{"compound": "post-perovskite MgGeO3", "space_group": "Cmcm", "system": "Co substituting for Mg, 1 in 6", "method": "LDA", "net spin magnetization integrated over the cell [μ_B]": 3, "largest atomic spin magnetic moment [μ_B]": 2.597}
{"compound": "NbW₃Se₄Te₄", "space_group": "P3m1", "system": "neutral missing Te atom (site 3 of 4), 36-atom cell, from the pure elements", "method": "rVV10", "E_f [eV]": 1.65}
{"compound": "PbO₂", "space_group": "Pnma", "system": "S-for-O substitution (4-fold site), 12.5% S", "method": "r²SCAN", "lattice parameter a [Å]": 9.697, "lattice parameter b [Å]": 3.495, "cell parameter along the c axis [Å]": 5.665, "mean distance between the dopant and its 4 nearest neighbours [Å]": 2.743, "change in cell volume per atom [%]": 18.66}
{"compound": "Ta₈Sn", "space_group": "I4/mmm", "system": "(100) facet, 14.7 Å film", "method": "GGA-PBEsol", "WF [eV]": 4.19}